Simulation summary

According to rev-vdW-DF2, MoH2Cp adsorbed on Mo(111) has a shortest adsorbate-surface Mo-Mo bond length of 2.74 Å, a shortest H–Mo bond length between adsorbate and surface of 1.99 Å, a longest molybdenum-carbon bond length in the adsorbate of 2.34 Å, a max. C-C bond length (adsorbate) of 1.43 Å and a length of the Mo–H bond in the adsorbed state of 1.92 Å.